First-principles data

| formula | system | theory | remark | ΔG of the second intermediate vs. separated reactants (adduct, 25 °C) [kJ/mol] |
|---|---|---|---|---|
| Si–N bond rupture upon H3PO4 attack on the silicon nitride model compound Si(NHSiH3)(NH2)2-NH2 in aqueous media | with 3 extra explicit water molecules and 1 M etchant, via an associative route | r²SCAN-D4/SMD//B3LYP-D4 | this method missed its lab check | -32.3 |
| aqueous etching reaction in which HF acts with H3PO4 to split the Si–N bond of Si(NHSiH3)2(OH)-NHSiH3 (a model cluster for Si3N4) | associative route in 1 M pre-associated etchant with 3 extra explicit solvent waters | ωB97M-V/C-PCM//B3LYP-D4 | this method missed its lab check | 11.9 |